First-principles data

| compound | space group | case | method | result |
|---|---|---|---|---|
| Hf$_2$InN | No. 194 | H in dilute solid solution | DFT (r2SCAN) | heat of solution of H on N's site -0.15 eV; heat of solution of H on N's site at saturation 0.57 eV; change of volume by one atom of H on N's site 3.2 Å³ |
| AgMg$_2$AlS$_4$ | No. 31 | - | DD-RSH-CAM with spin-orbit coupling | calculated band gap 4.72 eV |